1. GaAl$_6$NSb$_6$ (Cm): r2SCAN mean distance from the Sb site to its 4 nearest neighbours 2.658 Å
2. Sc$_4$PdPt$_2$Ga (R$\bar{3}$m): HSE06 density of states within about 0.2 eV of the Fermi level 0.466 states/eV per atom
3. double perovskite Cs$_2$AgAsCl$_6$ (Fm$\bar{3}$m): PBEsol static permittivity 13.2
4. Zr$_2$Ti$_2$Au (Cmmm): PET-OMat-S (machine-learned potential) bulk modulus 102 GPa
5. KH$_3$NBr (P2$_1$): PBEsol density 1.861 g/cm³, mean distance to the nearest neighbour 1.582 Å, lattice constant a 4.856 Å, lattice constant b 7.152 Å, lattice constant c 7.047 Å, β of the conventional cell 97.48 °
6. Nb$_3$VCr$_2$Co$_2$ (Cmmm): HSE06 density of states within about 0.4 eV of the Fermi level 0.581 states/eV per atom
7. Rb$_2$Hg$_3$Pb$_2$S$_8$ (P$\bar{1}$): PBEsol hole mass (harmonic mean over directions) 0.921 m_e, shear modulus (Hill average) 7.57 GPa, Young's modulus (Hill average) 19.99 GPa, Poisson's ratio (Hill average) 0.320, longitudinal speed of sound in a polycrystal 2.252 km/s
8. InGaAl5P7 (R3m), +1% biaxial strain in the (0001) plane: PBEsol hole mass (harmonic mean over directions) 0.381 m_e, energy relative to the unstrained cell 2.310 meV/atom, mean in-plane stress, positive in tension 1.734 GPa